First-principles data

Formula  Space group  System  Theory  Calculated bandgap [eV]
CdHgSe2  P3m1  uniaxial strain ∥ [1-100]: +2.4%, transverse dimensions constant  RPBE  0.0